| formula | space group | case | method | remark | formation enthalpy [eV atom⁻¹] |
|---|---|---|---|---|---|
| V2Cr3Fe | R-3m, #166 | - | GGA-PBEsol | - | 0.02 |
| Fe6CGe2 | P-62m, #189 | - | MACE-MPA-0 (machine-learned potential) | - | 0.00 |
| TaRhCoCu | F-43m | - | DFT-LDA | - | -0.27 |
| Rh8Al5Ga3 | P1, #1 | P1 ordering, 50% unlike pairs | DFT-LDA | doubtful: it includes the strain energy of another functional's geometry | -0.83 |
| Cd7ZnS6Se2 | P3m1, #156 | - | HSE | - | -0.76 |
| CeNiSi | P63/mmc | - | GGA-PBEsol | - | -0.73 |
| Pt5O8 | F-43m, #216 | - | r2SCAN+rVV10 | - | -0.27 |
| Co2NiSi2 | R3m, #160 | - | DFT-LDA | doubtful: it includes the strain energy of another functional's geometry | -0.53 |
| LiIrSi2O6 | R3 | - | RPA@r2SCAN | - | -2.06 |
| C2H8Cl2N4S2Zn | P-1, #2 | - | r2SCAN+D3(BJ) | - | -0.48 |
| PtPdSb4 | P4/mmm, #123 | - | TM | doubtful: it includes the strain energy of another functional's geometry | -0.27 |
| Ba3Ti2MnO9 | P6_3/mmc, #194 | - | PBE+U | - | -3.16 |